Calculated properties

Compound; Symmetry; Theory; Result
GdKFr2Cl6; Fm-3m, #225; r2SCAN+rVV10; saturation magnetic polarisation J_s 0.23 T
Ti5AgGa3; P63/mcm; DFT-r2SCAN; "saturation magnetic polarisation J_s 0.11 T; spin polarization of the density of states at the Fermi level -16 %"
RhCr5V6; Immm, #71; DFT-r2SCAN; "saturation magnetic polarisation J_s 0.14 T; spin polarization of the density of states at the Fermi level -61 %"
PuNpSr2O6; P21/c, #14; r2SCAN+U; saturation magnetic polarisation J_s 0.52 T
CuAg4F6; P4/mnc, #128; r2SCAN+U; saturation magnetic polarisation J_s 0.077 T
K2NiF4-type RuBa2O4; -; DFT-r2SCAN; "saturation magnetic polarisation J_s 0.22 T; spin polarization of the density of states at the Fermi level -92 %"
ZnPt6Ni5; Immm, #71; DFT-r2SCAN; "saturation magnetic polarisation J_s 0.48 T; spin polarization of the density of states at the Fermi level -60 %"
CrN6H18I7; C2/m; r2SCAN+U+rVV10; saturation magnetic polarisation J_s 0.070 T
Rb3Y3PuO8; R-3m; DFT-r2SCAN; saturation magnetic polarisation J_s 0.17 T
ZnPt4Pd5; Pmmm, #47; DFT-r2SCAN; "saturation magnetic polarisation J_s 0.084 T; spin polarization of the density of states at the Fermi level -13 %"
GaNi2GeO6; R3, #146; r2SCAN+U; saturation magnetic polarisation J_s 0.37 T
Sn2Al3CoZr3; P-62m, #189; DFT-r2SCAN; "saturation magnetic polarisation J_s 0.11 T; spin polarization of the density of states at the Fermi level -15 %"